Computed values

With r2SCAN+D4, we obtain for O substituting for S in CuBS2 (I-42d) (1 in 16) (remark: doubtful: it includes the strain energy of another functional's geometry) a substitution energy E_sub of -1.5 eV.

With r2SCAN+D4, we obtain for Ga substituting for In (site 1 of 2) in BaIn2O4 (P21/m) (1 in 8) a substitution energy E_sub of 0.0 eV.

Calculations on a F atom occupying an O lattice site (site 1 of 4) in cadmium zinc oxide (CdZn3O4) (P2_1, #4) (1 in 16) with PBEsol yield a substitution energy E_sub of -0.5 eV.

With r2SCAN+D3(BJ)-ATM, we obtain for a Hg atom occupying a Ga lattice site in In3GaP3As (Amm2, #38) (1 in 4) a substitution energy E_sub of 1.8 eV.

With r2SCAN, we obtain for a Ga atom occupying a Mg lattice site (site 1 of 2) in magnesium lead sulfide (Mg3Pb5S8) (Amm2, #38) (1 in 6) a substitution energy E_sub of 2.8 eV.

With LDA, we obtain for an As atom occupying an Al lattice site (6-fold site) in intermetallic Cu2Al3 (P-3m1, #164) (1 in 18) (remark: doubtful: it includes the strain energy of another functional's geometry) a substitution energy E_sub of 0.9 eV.

With PBEsol, we obtain for a Sb atom occupying a Zr lattice site in potassium lithium zirconium telluride (K2Li2ZrTe4) (C2, #5) (1 in 4) a substitution energy E_sub of 3.1 eV.

With r2SCAN+rVV10, we obtain for a Sb atom occupying a Bi lattice site in intermetallic Cs2AuBi (Cmcm, #63) (1 in 8) a substitution energy E_sub of -0.3 eV.

With HSE06, we obtain for a Hf atom occupying a Ta lattice site in tantalum cobalt silicide (TaCoSi) (F-43m, #216) (1 in 8) (remark: doubtful: it includes the strain energy of another functional's geometry) a substitution energy E_sub of 0.6 eV.

Calculations on a Cd atom occupying an Al lattice site (next to 5 Al, 8 Cu and 1 Zr) in intermetallic ZrCu7Al5 (Cm, #8) (1 in 10) with r2SCAN yield a substitution energy E_sub of 1.1 eV.

With r2SCAN, we obtain for N substituting for O (next to 1 P) in Y2VPO8 (I-4m2) (1 in 24) a substitution energy E_sub of 5.2 eV.

Calculations on Sc substituting for Nb in NbMo7 (R-3m) (1 in 4) with HSE06 yield a substitution energy E_sub of 0.7 eV.

Calculations on Lu substituting for Sn (3-fold site) in Sn3O4 (P21/c) (1 in 12) with HSE06+D3(BJ) (remark: doubtful: it includes the strain energy of another functional's geometry) yield a substitution energy E_sub of -2.5 eV.

With r2SCAN+D3(BJ), we obtain for a Ga atom occupying a Sn lattice site in titanium tin selenide (TiSnSe4) (P-3m1, #164) (1 in 8) a substitution energy E_sub of 0.4 eV.

Calculations on a Hg atom occupying a Zn lattice site (next to 8 Hf, 1 Pt and 5 Zn) in intermetallic Hf5PtZn4 (P4/mmm, #123) (1 in 16) with r2SCAN yield a substitution energy E_sub of 0.6 eV.

Calculations on a Sn atom occupying a Ta lattice site in TaP (tantalum phosphide) (I4_1md, #109) (1 in 18) with r2SCAN+rVV10 yield a substitution energy E_sub of 4.8 eV.

Calculations on a P atom occupying an O lattice site (site 2 of 2) in red lead (Pb3O4) (1 in 16) with LDA (remark: doubtful: it includes the strain energy of another functional's geometry) yield a substitution energy E_sub of 4.6 eV.

Calculations on a Mn atom occupying a Co lattice site (next to 4 B, 2 Co and 9 Ni) in iron cobalt nickel boride (FeCo4Ni3B4) (Amm2, #38) (1 in 12) with r2SCAN yield a substitution energy E_sub of -0.4 eV.

With PBEsol, we obtain for Cs substituting for Rb in Rb2LiAlH6 (Fm-3m) (1 in 8) a substitution energy E_sub of 0.1 eV.

Calculations on Hf substituting for Nb (site 5 of 5) in Nb2AsP (C2) (1 in 16) with rev-vdW-DF2 (remark: doubtful: it includes the strain energy of another functional's geometry) yield a substitution energy E_sub of -0.4 eV.

Calculations on V substituting for Nb (site 1 of 2) in NbC (P63/mmc) (1 in 24) with HSE06 (remark: doubtful: it includes the strain energy of another functional's geometry) yield a substitution energy E_sub of 0.8 eV.

With HSE06, we obtain for Zr substituting for Ti (site 2 of 2) in Ti3NTe (Cmcm) (1 in 18) a substitution energy E_sub of 0.0 eV.

Calculations on Ta substituting for Ti in Hf3TiC4 (C2/m) (1 in 6) with BEEF-vdW (remark: doubtful: it includes the strain energy of another functional's geometry) yield a substitution energy E_sub of -0.2 eV.

With r2SCAN, we obtain for an Ag atom occupying a vanadium lattice site in CsCl-type VRu (1 in 16) a substitution energy E_sub of 0.8 eV.